DFT results

L12 Fe3Ga (Pm-3m), +0.75% uniaxial strain along [111] by LDA → magnetization M 1.62 μB/atom
CrNiSi (Pnma), spins parallel by r²SCAN → magnetization M 1.15 μB/atom
monoclinic Pd4Co4Si3Ge (Pm) by HSE06 → magnetization M 0.50 μB/atom
trigonal RuIr2Co2 (P-3m1), spins parallel by vdW-DF2 → magnetization M 0.68 μB/atom
cubic PrPd2In (Fm-3m) by OFR2 → magnetization M 0.54 μB/atom
rhombohedral Pd4Ni (R-3m), spins alternating (0001) planes by r²SCAN → magnetization M 0.00 μB/atom
tetragonal Sr3V2Se7 (I4/mmm) by PBEsol → magnetization M 0.19 μB/atom
rhombohedral Co2Pt5Pd3Si5 (R3m) by r²SCAN → magnetization M 0.15 μB/atom
orthorhombic Co6Ga5Ge (Cmmm), spins ferromagnetic by OFR2 → magnetization M 0.22 μB/atom
monoclinic CaCoS2O8 (C2/m) by r²SCAN → magnetization M 0.25 μB/atom
orthorhombic PtNO2F6 (Cmmm), at 8 GPa by revTPSS → magnetization M 0.10 μB/atom
HgFeC4N4S4 (I-4) by vdW-DF-C09 → magnetization M 0.29 μB/atom
rhombohedral Co3Ni2AgIn2 (R3m) by r2SCAN+rVV10 → magnetization M 0.78 μB/atom
Fe7Pt2Pd5 (P4/mmm), on the lattice of Fe7Pt2Ni5 by PBEsol → magnetization M 1.51 μB/atom
HfCrRuAl (F-43m), +1.6% biaxial strain in the (111) plane by r2SCAN+SOC → magnetization M 0.75 μB/atom
orthorhombic Ni4In (Imma) by HSE03 → magnetization M 0.54 μB/atom